Task: estimate the transition-state theory on rev-vdW-DF2//r²SCAN+rVV10 (no better than guessing on published processes) result for the initial uptake of bis(tert-butylimido)bis(dimethylamido)molybdenum after the inhibitor (dimethylamino)trimethylsilane (100 Pa; a layer with a one-molecule gap in each cell wherever it stays) on TiN(100) (bare) versus OH-terminated a-SiO2 at 4.1 per nm² (precursor gas at 10 Pa) (remark: this method missed its lab check on sticking probabilities; first steps on ideal surfaces, not a film's selectivity; one patch of a glass that a learned potential made; the slab has a lower form; this approach missed its lab check on selectivity; uptake on SiO2 is rough; uptake on TiN(100) may be too high).
Answer: log10 of the uptake rate on TiN(100) over that on SiO2 (150 °C) 4.9 and log10 of the uptake rate on TiN(100) over that on SiO2 (250 °C) 5.6